Simulation summary

formula & space group & functional & result \\
\hline
Cr$_2$EuCsO$_8$ & No. 164 & r2SCAN meta-GGA & Cr quadrupolar coupling constant C$_Q$ (absolute value) 1.11 MHz; highest Cr NQR frequency 0.553 MHz \\
TaFe4Sn & F-43m & r2SCAN meta-GGA & compression modulus 172 GPa \\
SnSb$_2$Se$_5$ & No. 1 & r2SCAN+rVV10 & second-order elastic constant C$_{44}$ 13.3 GPa; second-order elastic constant C$_{55}$ 4.2 GPa; second-order elastic constant C$_{66}$ 2.7 GPa; second-order elastic constant C$_{14}$ -2.1 GPa; second-order elastic constant C$_{15}$ 4.0 GPa; second-order elastic constant C$_{16}$ -1.1 GPa \\
BiAgO$_2$ & No. 194 & r2SCAN meta-GGA & V$_{zz}$(O) 3.88 ×10²¹ V/m²; asymmetry parameter η of the O EFG tensor 0.00; O quadrupolar coupling constant C$_Q$ (absolute value) 2.40 MHz; highest O NQR frequency 0.721 MHz \\
C$_2$H$_{12}$N$_6$O$_6$S$_2$Zn & No. 43 & r2SCAN+rVV10 & N 2p orbital occupancy per atom 4.2; occupied N 2p band centre relative to the VBM -5.26 eV; H 1s orbital occupancy per atom 0.5; occupied H 1s band centre relative to the VBM -7.74 eV; S 3p orbital occupancy per atom 2.1; occupied S 3p band centre relative to the VBM -5.03 eV \\
Fe$_2$Mo$_2$O$_7$(SeO$_3$)$_2$·H$_2$O & No. 15 & r2SCAN+U & second-order elastic constant C$_{11}$ 113 GPa; second-order elastic constant C$_{12}$ 27.8 GPa; second-order elastic constant C$_{13}$ 29.2 GPa; second-order elastic constant C$_{22}$ 142 GPa; second-order elastic constant C$_{23}$ 31.6 GPa; second-order elastic constant C$_{33}$ 56.6 GPa \\
Cr$_2$La$_3$N$_6$ & No. 139 & r2SCAN meta-GGA & mean Bader basin volume V$_{Bader}$ of La 18.1 Å3; mean Bader basin volume V$_{Bader}$ of Cr 8.4 Å3; mean Bader basin volume V$_{Bader}$ of N 12.9 Å3 \\
CuPdCoZr$_2$ & No. 11 & r2SCAN meta-GGA & V$_{zz}$(Co) 4.63 ×10²¹ V/m²; asymmetry parameter η of the Co EFG tensor 0.16; Co quadrupolar coupling constant C$_Q$ (absolute value) 47.1 MHz; highest Co NQR frequency 10.1 MHz; V$_{zz}$(Pd) -8.77 ×10²¹ V/m²; asymmetry parameter η of the Pd EFG tensor 0.33 \\
C13H13N3OS & P21 & r2SCAN+rVV10 & V/N 9.4 Å³ per atom \\
Ni$_{14}$FeAs & No. 123 & r2SCAN meta-GGA & net magnetic moment μ 0.75 μB per atom \\
SrAuSb & I41md & r2SCAN+rVV10 & calculated band gap with SOC 0.00 eV \\
C7H6AuCl3N2 & Cc & r2SCAN+rVV10 shifted to the HSE06 gap & E$_{onset}$ (direct absorption, α = 1/μm) 2.84 eV; calculated absorption onset relative to the band gap 0.23 eV; E$_{onset}$ (direct absorption, α = 10/μm) 2.87 eV; direct absorption coefficient at 589 nm 0.00 per μm; ideal PCE at 0.5 μm absorber thickness (direct transitions only) 5.9 % \\